First-principles data

crystal  symmetry  method  remark  result  measured
Ba6InGe2  Immm, #71  r²SCAN  -  electronic density of states at the Fermi level N(E_F) 0.74 per eV per atom  -
BaNb10SiO19  P6_3, #173  r²SCAN  -  spacing between the uppermost valence band and the next one of like spin 0.00 eV  -
La3Ni3Cu  Cmcm, #63  r²SCAN  -  C44 20.5 GPa; C55 8.2 GPa; C66 15.2 GPa  -
La3PdN  Pnma, #62  r²SCAN  -  average Bader volume of La 24.7 Å³; average Bader volume of Pd 34.6 Å³; average Bader volume of N 15.8 Å³  -
MnSb2N4H8S4  C2/c  r2SCAN+rVV10  -  conduction-band effective mass 0.51 m0  -
Ba2MnTe3  Pnma, #62  r2SCAN+rVV10 shifted to the HSE06 gap  -  calculated absorption edge offset above E_g 0.43 eV; direct absorption onset at α = 10 μm⁻¹ 2.94 eV; 589 nm absorption coefficient due to k-conserving transitions 0.00 per μm; ideal solar cell efficiency η (thickness L = 0.5 μm, direct absorption) 11.2 %  -
La2Ni4AgAs3  P-4m2  r²SCAN  -  electronic density of states at the Fermi level N(E_F) 0.47 per eV per atom  -
Hf2Pt9Ag  P4/mmm, #123  r²SCAN  -  Drude plasma frequency 4.30 eV; rms electron group velocity at E_F 4.05 ×10⁵ m/s; bulk resistivity × electron mean free path 11.9 ×10⁻¹⁶ Ω m²; lowest free-carrier plasma energy 3.64 eV; max. plasma freq. 4.60 eV; ρλ along the most favorable axis 10.6 ×10⁻¹⁶ Ω m²  -
Sr4Zn2GaSi5  P-6m2, #187  r²SCAN  -  bulk elastic modulus 55 GPa  -
Mg2Rh2PdZn5  P4/mbm, #127  r²SCAN  -  wavelength at the reflectance minimum 400 nm; reflectivity at the bottom of the spectral dip 39 %  -
C16H13ClO2S  P-1  HSE  -  calculated band gap 3.5 eV  -
BaSrGa2Si2  P-3m1, #164  r²SCAN  metallic, and in good metals electrons carry most of the heat  electronic part of the thermal conductivity at room temperature derived from the electrical resistivity via the W–F law 5.8 W m⁻¹ K⁻¹; B/G ratio 1.23; speed of longitudinal sound waves 5.03 km s⁻¹; shear sound velocity 3.14 km s⁻¹; Debye-averaged speed of sound 3.46 km s⁻¹; Debye temperature θ_D 351 K; amorphous limit of the lattice thermal conductivity 0.73 W m⁻¹ K⁻¹  -
Bi2MnF12  P1  HSE  -  calculated band gap 2.9 eV  -
AgCu2SiS4  I-42m, #121  r²SCAN  metallic, and in good metals electrons carry most of the heat  electronic part of the thermal conductivity at room temperature derived from the electrical resistivity via the W–F law 7.9 W m⁻¹ K⁻¹; B/G ratio 3.41; speed of longitudinal sound waves 5.04 km s⁻¹; shear sound velocity 2.31 km s⁻¹; Debye-averaged speed of sound 2.61 km s⁻¹; Debye temperature θ_D 293 K; amorphous limit of the lattice thermal conductivity 0.76 W m⁻¹ K⁻¹  -
Mg5Ag6Al  Immm, #71  r²SCAN  -  Ag 4d partial density of states at the Fermi level per eV per Ag atom 0.029; Al 3p partial density of states at the Fermi level per eV per Al atom 0.41  -
BaCu2F8  C2, #5  r²SCAN  -  Cu quadrupolar coupling constant C_Q (absolute value) 137 MHz; highest Cu NQR frequency 68.5 MHz  -
C7H9NO2S  P1  r2SCAN+rVV10 shifted to the HSE06 gap  -  refractive index in the long-wavelength limit 1.73; ε_inf 3.00; n(589 nm) 1.77; static electronic birefringence 0.182; birefringence (λ = 589 nm) 0.211; Abbe number 27  -
TbNiIn2  Cmcm, #63  r²SCAN  -  ε′(633 nm) -0.29; ε″(633 nm) 19  -
NaPuTeSe  R3m, #160  r2SCAN+rVV10  -  occupied Te 5p band center relative to the valence band maximum -2.13 eV; 4p-projected electron count per Se site in the occupied bands 4.7; occupied Se 4p band center relative to the valence band maximum -2.80 eV  -
LiBrO4·H2O  C2/c, #15  r²SCAN  -  electron effective mass for density of states calculations 0.88 m0; CB effective density of states at room temperature 2.1e+19 per cm³; energy offset of the second conduction band from the first 0.48 eV; hole effective mass m_p* 8.3 m0; DOS effective mass m*_DOS (holes) 16 m0; N_v at room temperature 1.7e+21 per cm³  -
Ca2PdSi2  C2/m, #12  r²SCAN  -  enthalpy of formation -0.7 eV atom⁻¹  -
ZrPd6Bi  P4/mmm  r²SCAN  -  V/N 17 Å³/atom  -
ScAlSi  Cmcm, #63  r²SCAN  -  V/N 17 Å³/atom  -
Rb2Na2SI2  I4/mmm, #139  r2SCAN+rVV10  -  average Bader volume of Rb 30.9 Å³; average Bader volume of Na 11.2 Å³; average Bader volume of S 43.1 Å³; average Bader volume of I 64.5 Å³  -
CoO  R-3m  r2SCAN+U  -  bulk elastic modulus 194 GPa  CoO (Fm-3m): bulk modulus 185 GPa (polycrystal, 298 K)
Ca3Ag2Zn  P4/mmm, #123  r²SCAN  -  electronic density of states at the Fermi level N(E_F) 0.79 per eV per atom  -
BaLaMnO4  Pnma, #62  r2SCAN+U  -  La quadrupolar coupling constant C_Q (absolute value) 48.5 MHz; highest La NQR frequency 10.4 MHz; electric field gradient V_zz at Mn -3.56 ×10²¹ V/m²; asymmetry parameter of the electric field gradient at Mn 0.30; Mn quadrupolar coupling constant C_Q (absolute value) 28.4 MHz; highest Mn NQR frequency 8.38 MHz  -
Y5Ru4Cu  P4/mmm  r²SCAN  -  mean Bader charge on yttrium atoms 1.50 e; mean Bader charge on ruthenium atoms -1.59 e; mean Bader charge on copper atoms -1.17 e  -
CuSnOS  P4/nmm, #129  r2SCAN+rVV10  -  enthalpy of formation -0.6 eV atom⁻¹  -
C15H14O3  Pc  r2SCAN+rVV10  -  calculated E_g (direct) 2.43 eV  -
CdGaCrO4  Imma  r2SCAN+U  -  conduction-band effective mass 0.33 m0  -
C9H11N3O2  Cc, #9  r2SCAN+rVV10  -  mean Bader charge on carbon atoms 0.23 e; mean Bader charge on hydrogen atoms 0.20 e; mean Bader charge on oxygen atoms -0.80 e; mean Bader charge on nitrogen atoms -0.87 e  -